At the HSE06 level, geikielite (MgTiO3) (R-3) shows a calculated widest gap near the Fermi level of 5.369 eV and a calculated gap between filled and empty levels of 5.369 eV. In the lab, it shows a band gap of 3.7 eV (geikielite).
At the HSE06 level, the (001) facet of tetragonal NdSF (#129) (thickness t = 13.6 Å) shows a largest spin moment on one atom of 2.841 μB.
According to r2SCAN+D3(BJ)-ATM, the (001) facet of tetragonal VNbO4 (#88) (thickness t = 10.1 Å) has an ionization potential of 4.9 eV.
According to LDA, As substituting for Se (site 1 of 3) in MoSSe (P3m1) (8.33% As) (remark: doubtful: the moment doesn't fit the electron count, so bands are partly filled on this k-mesh) has a net spin moment of the cell of 0.742 μB and a largest spin moment on one atom of 0.123 μB.
At the r2SCAN+D3(BJ) level, monoclinic SbAsSSe2 (#8) shows a volume of 25 Å³/atom.
According to PET-MAD-S 1.6 (machine-learned potential), a neutral Nb antisite on the Hf site (site 5 of 5) in monoclinic TiHf5NbC7 (#8) (42-atom simulation cell, with respect to the elemental phases) has a formation energy of 0.6 eV.
At the LDA level, a neutral Al-on-In antisite in Sc2InAlN4 (Cmmm) (48-atom cell) shows a calculated widest gap near the Fermi level of 0.804 eV and a calculated gap between filled and empty levels of 0.804 eV.
According to HSE06, a neutral native Ga interstitial in trigonal Co2GaGe2 (#164) (30-atom simulation cell, with respect to the elemental phases) (remark: doubtful: it includes the strain energy of another functional's geometry) has a formation energy of 2.5 eV.
At the PBEsol level, Ga-site In in tetragonal Ga4GeSb2Te (#121) (1/16 substitution) shows a substitution energy of 0.2 eV.
According to rVV10, substitutional Al in metallic silver (Ag) (1/27 substitution) (remark: doubtful: it includes the strain energy of another functional's geometry) has a substitution energy of -0.1 eV.
According to HSE12, a nanosheet of rhombohedral Zr3TaS8 (#166) (3 ML) has a calculated band gap of 0.0 eV.
At the r2SCAN level, rhombohedral Co4NiCu2 (#160) shows a magnetic moment of 1.1 μB/atom.
According to HSE06, B1 magnesium telluride has a bulk modulus of 51 GPa.
According to OFR2, the (11-20) facet of rhombohedral MoPd2 (#166) (thickness t = 11.0 Å) has a density of states within about 0.2 eV of the Fermi level of 0.926 states/eV per atom.
At the r2SCAN level, Ba4PtPd2 (I-42d) shows a lattice constant a of 9.761 Å and a lattice constant c of 9.767 Å.
According to HSE06, a sheet of TlHCl2 (P21/m) (2 layers) has a calculated band gap of 4.2 eV.